DFT results

Crystal & Space group & Case & Theory & Remark & Result & observed \\
\hline
Sc₂IrAg & P4/mmm, tetragonal & - & OFR2 & - & density of electronic states g(E) within roughly 0.2 eV on either side of the Fermi level 0.586 states/eV per atom; average electron speed at the Fermi level 4.040 10⁵ m/s & - \\
Sc₆Ir₃Cu₂Ag & Immm, orthorhombic & - & PET-OMat-S (machine-learned potential) & - & ΔE_f -0.69 eV atom⁻¹ & - \\
TaMoSi & P6̄2m, hexagonal & - & PBEsol & - & elastic stiffness c33 359.8 GPa; elastic stiffness c44 153.2 GPa; Voigt-Reuss-Hill Poisson ratio ν_VRH 0.276; polycrystalline longitudinal sound velocity 6.099 km/s; polycrystalline transverse sound velocity 3.395 km/s; Debye temperature Θ_D from the average sound velocity 456.1 K & - \\
Ti₄S₅Te₃ & P3m1, trigonal & - & r²SCAN+rVV10 & - & volume per atom 22.5 Å^3/atom & - \\
Al7InO12 & Pm & - & r2SCAN & without LO-TO splitting & highest phonon wavenumber at q = 0 (without LO–TO splitting) 923 cm⁻¹ & - \\
B2PSb & R3m & +4.5% biaxial strain in the (11-20) plane, other dimensions held & revTPSS & doubtful: the gap is so narrow that the bands may be crossed or inverted & computed bandgap 0.06 eV & - \\
Li₃Ga & Fm3̄m, cubic & - & WC & - & ΔE_f -0.20 eV atom⁻¹ & - \\
Al₂Cu & Pmmm, orthorhombic & - & optB86b-vdW & - & density of electronic states g(E) within roughly 0.2 eV on either side of the Fermi level 0.295 states/eV per atom & - \\
SnB₂ZrS₃O₃ & P1, triclinic & in the unit cell of PbB₂ZrS₃O₃ & PBEsol & - & ε(0) 17.0 & - \\
Zn₂Sb₂O₇ & C2/m, monoclinic & - & PBEsol & - & mass density 5.117 g/cc; mean distance to the closest neighbouring atom 1.931 Å; a 6.223 Å; b-axis lattice constant 9.605 Å; unit-cell parameter c 5.289 Å; angle β between the conventional lattice vectors a and c 93.30 deg & - \\
InPbS₃ & P3̄1m, trigonal & - & rVV10 & - & ΔE_f -0.35 eV atom⁻¹ & - \\
MnTe & Cmc2₁, orthorhombic & +2.4% biaxial strain in (100), no Poisson relaxation & PBEsol+DMFT & - & computed bandgap 2.46 eV & unstrained MnTe (NiAs type, P63/mmc): band gap 1.27 eV \\